DFT results

La8Bi3Te4Se (R-3m), Mo substituting for Bi, 1 in 6
functional: HSE06
ΔE_sub: 4.27 eV

La5SnTe4 (I4/m)
functional: HSE06
calculated band gap: 0.00 eV

BaCuGa2 (Cmcm)
functional: r²SCAN
compression modulus: 52 GPa

Co3Al3Si (R-3m)
functional: AM05
mean density of states in a window of roughly ±0.4 eV centred on EF: 0.590 states/eV per atom
spin polarization near the Fermi level: -0.75 %
largest on-site spin moment: 0.244 Bohr magnetons